DD-PBE0 on HSE06 geometries gives a substitutional N impurity at the O site (N_O) in rock salt MgO (charge +1, spin 1, about D3d symmetry) a spin population summed over all Mg atoms of 0.06 electrons, a spin population summed over all N atoms of 1.58 electrons and a spin population summed over all O atoms of 0.36 electrons.